DFT results

Compound & Space group & System & Functional & Remark & Result \\
\hline
Mn2Mo & I4/mmm & - & WC & doubtful & average DOS within approximately ±0.2 eV of the Fermi level 1.202 states/eV per atom; mean magnitude of the group velocity on the Fermi surface 2.485 10⁵ m/s; spin polarization near E$_{F}$ -22.44 %; maximum atom-resolved spin moment 2.453 μ_B \\
TlZr$_{4}$Sc & Cmmm & - & r2SCAN & - & average DOS within approximately ±0.2 eV of the Fermi level 0.956 states/eV per atom \\
TiZn2Si & P4/mmm & +2% biaxial strain in the (001) plane & SOGGA & - & average DOS within approximately ±0.2 eV of the Fermi level 0.300 states/eV per atom; mean magnitude of the group velocity on the Fermi surface 6.354 10⁵ m/s; ΔE vs. the undeformed cell 8.863 meV per atom; mean biaxial stress (tension positive) 5.222 GPa \\
RuSrBa$_{2}$S$_{6}$ & R$\bar{3}$ & - & SCAN+rVV10 & not the ground state & average DOS within approximately ±0.2 eV of the Fermi level 0.554 states/eV per atom; spin polarization near E$_{F}$ -66.91 %; maximum atom-resolved spin moment 1.706 μ_B \\
BiAgCd & P6$_{3}$mc & - & HISS & - & average DOS within approximately ±0.2 eV of the Fermi level 0.282 states/eV per atom \\
PdAgH$_{3}$ & P6$_{3}$/mmc & - & HSE06 & - & average DOS within approximately ±0.2 eV of the Fermi level 0.110 states/eV per atom \\
W2C & Pnnm & - & HSE06 & - & average DOS within approximately ±0.2 eV of the Fermi level 0.389 states/eV per atom \\
GeSi8C & R3m & +1% biaxial strain in the (10-10) plane & PBEsol & - & average DOS within approximately ±0.2 eV of the Fermi level 0.090 states/eV per atom; ΔE vs. the undeformed cell 2.312 meV per atom; mean biaxial stress (tension positive) 2.009 GPa \\
PtPdTi$_{6}$ & Pm$\bar{3}$ & - & LDA & - & average DOS within approximately ±0.2 eV of the Fermi level 1.244 states/eV per atom \\
Ni$_{4}$PdCo & Cmmm & +2.25% (001) biaxial strain, out-of-plane dimension fixed & r2SCAN & - & average DOS within approximately ±0.2 eV of the Fermi level 1.088 states/eV per atom; spin polarization near E$_{F}$ -71.04 %; maximum atom-resolved spin moment 2.138 μ_B; ΔE vs. the undeformed cell 13.89 meV per atom; mean biaxial stress (tension positive) 7.930 GPa \\
In$_{2}$Ni$_{6}$N & Fm$\bar{3}$m & - & r2SCAN & doubtful: the average over energy may be far from the value at the Fermi level itself, and can even change the other way & average DOS within approximately ±0.2 eV of the Fermi level 0.581 states/eV per atom \\
ZrTa$_{2}$Mg & P4mm & with the lattice vectors of MgHf$_{2}$Zr & r2SCAN & - & average DOS within approximately ±0.2 eV of the Fermi level 1.141 states/eV per atom; mean magnitude of the group velocity on the Fermi surface 2.384 10⁵ m/s; Drude plasma energy ħω_p averaged over directions 3.427 eV; basal-plane Drude plasma energy ħω_p 3.876 eV; c-axis unscreened plasma energy 2.280 eV; directionally averaged resistivity–mean free path product 13.57 10⁻¹⁶ Ω m² \\
Ti$_{2}$SrC$_{2}$ & I4/mmm & with the lattice vectors of SrMn$_{2}$C$_{2}$ & SCAN & - & average DOS within approximately ±0.2 eV of the Fermi level 0.471 states/eV per atom \\
CuRu$_{3}$V$_{2}$ & P4/mmm & - & OFR2 & - & average DOS within approximately ±0.2 eV of the Fermi level 0.438 states/eV per atom \\
Mo$_{3}$Ti & Cmcm & - & PBEsol & - & average DOS within approximately ±0.2 eV of the Fermi level 0.706 states/eV per atom \\
ZrTiMoCu & F-43m & - & LDA & - & average DOS within approximately ±0.2 eV of the Fermi level 0.760 states/eV per atom; mean magnitude of the group velocity on the Fermi surface 3.668 10⁵ m/s \\
ordered NiS$_{0.5}$Te$_{0.5}$ & P$\bar{4}$m2 & with the lattice vectors of Cu$_{2}$STe & PBEsol & - & average DOS within approximately ±0.2 eV of the Fermi level 1.157 states/eV per atom; mean magnitude of the group velocity on the Fermi surface 3.535 10⁵ m/s \\
Al$_{3}$Mo & P4/mmm & - & r2SCAN & doubtful & average DOS within approximately ±0.2 eV of the Fermi level 0.488 states/eV per atom; mean magnitude of the group velocity on the Fermi surface 5.614 10⁵ m/s \\
HfY$_{2}$C$_{3}$ & I4/mmm & - & HSE06 & - & average DOS within approximately ±0.2 eV of the Fermi level 0.517 states/eV per atom \\
AuPtRuV & Pmmm & +3% (100) biaxial strain, out-of-plane dimension fixed & r2SCAN & doubtful & average DOS within approximately ±0.2 eV of the Fermi level 0.788 states/eV per atom; mean magnitude of the group velocity on the Fermi surface 2.955 10⁵ m/s; spin polarization near E$_{F}$ 80.18 %; maximum atom-resolved spin moment 1.907 μ_B; ΔE vs. the undeformed cell 34.67 meV per atom; mean biaxial stress (tension positive) 11.35 GPa \\
Zr$_{2}$HfCN$_{2}$ & Immm & - & PBEsol & - & average DOS within approximately ±0.2 eV of the Fermi level 0.269 states/eV per atom; G$_{H}$ 176.5 GPa; VRH-averaged elastic modulus E 432.3 GPa; Drude plasma energy ħω_p averaged over directions 6.992 eV; directionally averaged resistivity–mean free path product 9.294 10⁻¹⁶ Ω m²; Poisson's ratio (Voigt–Reuss–Hill average) 0.224 \\
Nb5V & C2/m & - & r2SCAN & - & average DOS within approximately ±0.2 eV of the Fermi level 1.495 states/eV per atom \\
Ta2Si & I4/mcm & - & optB86b-vdW & - & average DOS within approximately ±0.2 eV of the Fermi level 0.560 states/eV per atom \\
B2 CoTi & - & ε$_{biax}$ = +3% in the (110) plane & LDA & - & average DOS within approximately ±0.2 eV of the Fermi level 1.340 states/eV per atom; mean magnitude of the group velocity on the Fermi surface 3.141 10⁵ m/s; maximum atom-resolved spin moment 0.000 μ_B \\
Ni3In & P63/mmc & -1.6% uniaxial strain along [1-100] & r2SCAN & - & average DOS within approximately ±0.2 eV of the Fermi level 0.852 states/eV per atom; spin polarization near E$_{F}$ -60.88 %; maximum atom-resolved spin moment 0.339 μ_B; ΔE vs. the undeformed cell 1.743 meV per atom; stress along the uniaxial loading direction (positive for tension) -2.769 GPa \\
Sn2GePb5 & Pm & +4.5% biaxial strain in the (001) plane, other dimensions held & HSE03 & - & average DOS within approximately ±0.2 eV of the Fermi level 0.195 states/eV per atom; ΔE vs. the undeformed cell 34.60 meV per atom; mean biaxial stress (tension positive) 2.930 GPa \\
Pd$_{5}$Hf & Cmmm & - & SCAN+rVV10 & - & average DOS within approximately ±0.2 eV of the Fermi level 0.414 states/eV per atom \\
ZrHf$_{3}$CN$_{3}$ & Pm$\bar{3}$m & ε$_{biax}$ = -0.8% in the (110) plane & rMS-RPBEl & - & average DOS within approximately ±0.2 eV of the Fermi level 0.268 states/eV per atom \\
Hf3ZrN4 & Pmmm & - & r2SCAN & - & average DOS within approximately ±0.2 eV of the Fermi level 0.299 states/eV per atom \\
AlMn$_{3}$V$_{2}$ & Cmmm & uniaxial strain ∥ [100]: +1.6% & r²SCAN+rVV10 & doubtful & average DOS within approximately ±0.2 eV of the Fermi level 0.339 states/eV per atom; spin polarization near E$_{F}$ 49.39 %; maximum atom-resolved spin moment 3.180 μ_B \\
CuAl$_{2}$Mo & Pmmm & with the lattice vectors of MoPt$_{2}$Cu & mBEEF & - & average DOS within approximately ±0.2 eV of the Fermi level 0.589 states/eV per atom; mean magnitude of the group velocity on the Fermi surface 4.620 10⁵ m/s \\
IrLaSr & Cmcm & with the lattice vectors of SrLaCo & PBEsol & - & average DOS within approximately ±0.2 eV of the Fermi level 0.671 states/eV per atom \\